Simulation summary

According to PET-OMAD-S (machine-learned potential), the (10-10) facet of Mg-Y-Au compound Mg3Y2Au4 (P-3m1) (8.2 Å thick layer) (remark: doubtful: the cells may differ in a second way, such as a distortion that only some of them made, so their differences needn't come from the stated change) has a specific surface energy of 1.06 J/m2.

At the DFT (PBEsol) level, the (0001) facet of nickel germanide (Ni3Ge2) (R-3m) (18.3 Å thick layer) shows a specific surface energy of 1.55 J/m2.

At the DFT (PBEsol) level, the (010) Ga4AlP3Sb2 surface (Cm) (4.0 Å thick layer) shows a specific surface energy of 0.57 J/m2.

At the DFT (PBEsol) level, the (10-10) facet of hafnium palladium silicide (HfPdSi) (P-62m) (18.9 Å thick layer) shows a specific surface energy of 2.17 J/m2.